First-principles data

According to r2SCAN, Nb7Bi (#200) has a rigidity modulus of 76 GPa and a Young's modulus E of 197 GPa.
According to r2SCAN, Ti3Sb4O12 (I-43d) has a rigidity modulus of 24 GPa and a Young's modulus E of 56 GPa.
According to r2SCAN, HfW3 (#71) has a rigidity modulus of 90 GPa and a Young's modulus E of 241 GPa.
At the r2SCAN+D4 level, TeO2 (P212121) shows a rigidity modulus of 32 GPa and a Young's modulus E of 72 GPa. In the lab, TeO2 (amorphous) shows a Young's modulus of 50.7 GPa (298 K, ultrasonic). In the lab, TeO2 (paratellurite, P41212) shows a shear modulus of 20.4 GPa (298 K, isotropic average).
At the r2SCAN level, PrMoN3 (#80) shows a rigidity modulus of 64 GPa and a Young's modulus E of 167 GPa.
At the r2SCAN+rVV10 level, Er15Ga2Si14 (Pmma) shows a rigidity modulus of 71 GPa and a Young's modulus E of 172 GPa.
At the r2SCAN level, SrAcGaTiO6 (#216) shows a rigidity modulus of 109 GPa and a Young's modulus E of 274 GPa.
At the r2SCAN level, RbBa3Ca12Nb16O48 (#6) shows a rigidity modulus of 85 GPa and a Young's modulus E of 220 GPa.
According to r2SCAN, SnGeO4 (#13) has a rigidity modulus of 112 GPa and a Young's modulus E of 290 GPa.
At the r2SCAN+rVV10 level, TlScSe2 (#166) shows a rigidity modulus of 30 GPa and a Young's modulus E of 75 GPa.
According to r2SCAN, BaNiP2 (#51) has a rigidity modulus of 21 GPa and a Young's modulus E of 55 GPa.
According to r2SCAN, Co3SnGe2 (#62) has a rigidity modulus of 79 GPa and a Young's modulus E of 196 GPa.
According to r2SCAN, Mg2SiO4 (#122) has a rigidity modulus of 40 GPa and a Young's modulus E of 99 GPa. When Mg2SiO4 (gamma) is measured, the shear modulus is 119 GPa. When Mg2SiO4 (orthorhombic, Pnma) is measured, the Young's modulus is 201 GPa (293 K, polycrystal average from single-crystal data).
According to r2SCAN+rVV10, Al4As2S3 (#44) has a rigidity modulus of 29 GPa and a Young's modulus E of 72 GPa.
At the r2SCAN level, Cs5SnP3 (#62) shows a rigidity modulus of 6 GPa and a Young's modulus E of 15 GPa.
According to r2SCAN+rVV10, CsLaTe2 (R-3m) has a rigidity modulus of 15 GPa and a Young's modulus E of 39 GPa.